According to r2SCAN, Ni on a Si site at the Σ5 (310)[001] symmetric tilt grain boundary of CaF2-type NiSi2 (energetically preferred site, antisite coverage of one per 0.92 nm²) has a minimum Ni-Si distance from the antisite atom of 2.23 Å, a shortest Ni-Ni bond length at the antisite atom of 2.43 Å, a QTAIM charge of the Ni antisite atom of -0.25 e and a V_Voronoi of the Ni antisite atom of 13.6 Å3.
According to r2SCAN, Ni substituting for Si at the coincidence interface of Si-terminated NiSi2(111) with Ta-terminated WC-type TaN(0001) (most stable site, one antisite atom per 0.88 nm², matched at 7:12 surface cells, rotated by 10.9°, TaN strained by -1% and -1%) (remark: an idealized interface, with no sites tried inside the TaN) has a minimum Ni-Si distance from the antisite atom of 2.40 Å, a shortest Ni-Ni bond length at the antisite atom of 2.51 Å, a QTAIM charge of the Ni antisite atom of -0.15 e and a V_Voronoi of the Ni antisite atom of 13.1 Å3.